First-principles data

According to r2SCAN, Rb2NaCaF6 (Fm-3m) (at 9 GPa) has a mean atomic volume of 15 Å3/atom.

At the PBEsol level, SrBa2Zn2Ga2 intermetallic (R-3m, rhombohedral) shows a formation enthalpy of -0.3 eV atom⁻¹.

At the PBEsol level, Ag2CdGeSeTe3 (Cm, monoclinic) (under uniaxial strain of +2% in the [100] direction) shows a mean atomic volume of 30 Å3/atom.

At the WC level, D019 InNi3 (under uniaxial strain of -2.4% in the [1-100] direction) shows a net magnetic moment μ of 0.1 μB/atom.

At the r2SCAN level, CsPb2RbSTe2 (Cm, monoclinic) shows a mean clamped-ion dielectric constant of 6.098 and a mean long-wavelength refractive index of 2.469.

At the r2SCAN level, Ga2SiTe (I-42d, tetragonal) (under uniaxial strain of -2% in the [001] direction) shows a cell length a of 5.945 Å, a c-axis lattice parameter of 11.59 Å, a mass per unit volume of 4.785 g/cm³, a mean nearest-neighbor separation of 2.479 Å, a shortest Ga–neighbor distance in the first coordination shell of 2.393 Å and a largest Ga–ligand distance in the first coordination shell of 2.393 Å.

According to BEEF-vdW, Mg6IrAg2 intermetallic (P-3m1, trigonal) has a formation enthalpy of -0.2 eV atom⁻¹.

At the SOGGA level, Pd4InGaAl4 intermetallic (C2/m, monoclinic) shows a DOS within ~0.2 eV of EF of 0.255 states/eV per atom.